DFT results

We ran rVV10 on C23H12F3NO6Se4 (P-1) and found that its bulk modulus is 14 GPa.